Computed values

* monoclinic ZrO2 (space group P21/c), Mg on Zr's site next to Y on Zr's site, charge 0, spin 1/2, about C1 symmetry, nucleus: O with 3 Zr at 2.06 to 2.16 Å, 3.33 Å from the atom with the most spin: HSE06 atomic p spin population ρp (PAW sphere) 0.056 electrons
* InGaZnO4 (space group P2/m), Re substitutional on Ga, Ga and Zn ordered in rows, charge +1, spin 3/2, about C1 symmetry, nucleus: O with 1 Ga at 1.87 Å, 1 Re at 1.99 Å and 1 Zn at 2.08 Å, 1.99 Å from the atom with the most spin: HSE06 atomic p spin population ρp (PAW sphere) 0.070 electrons